Calculated properties

formula  system  functional  remark  segregation energy ΔE$_{seg}$ from a bulk Cu substitutional site (negative if bound) [eV]
Ru segregated at the Σ5 (310)[001] symmetric tilt grain boundary in fcc Cu  substituting for Cu 1.6 Å from the boundary plane, one solute atom per 0.81 nm²  r²SCAN  this method missed its lab check  0.02